* bismuth titanium aluminum oxide (Bi2TiAlO6) in P4/mmm: PET-OMat-S (machine-learned potential) lowest optical phonon at the zone centre (negative if imaginary) -128.7 cm⁻¹
* hexagonal-diamond Ge: HSE06 theoretical band gap 0.28 eV